With r2SCAN, we obtain for InSb2Ti6 (P-62m) a ΔEf of -0.36 eV per atom.
Calculations on H3OI (R3m) with MS2 (remark: doubtful: it includes the strain energy of another functional's geometry) yield a ΔEf of -0.64 eV per atom.
With MS0, we obtain for Sc2ZrAl6 (P6/mmm) a ΔEf of -0.50 eV per atom.
Calculations on CaF6LiZn (P312) with PET-MAD-S 1.6 (machine-learned potential) yield a ΔEf of -2.96 eV per atom.